Simulation summary

MACE-MPA-0 (machine-learned potential) gives InSiO (No. 166) a heat of formation of -0.74 eV per atom. PET-OMat-S (machine-learned potential) predicts that Mg6BiSbN (F-43m) (+1% biaxial strain in the (001) plane) has a strain energy per atom of 0.452 meV per atom and a mean in-plane stress σ<sub>∥</sub> (positive = tensile) of 0.379 GPa. PBEsol+DMFT predicts that Zr4RuSi4 (C2/m) has a largest persistent d-electron local moment in the paramagnet of 0.088 Bohr magnetons, a largest equal-time local magnetic moment of any d shell of 1.469 Bohr magnetons and a m*/m<sub>band</sub> of 1.037. rVV10 gives CH<sub>7</sub>N<sub>7</sub>O<sub>4</sub> (No. 7) (biaxial ε<sub>∥</sub> = -3%, (001) plane) an electron effective mass of 5.12 m0.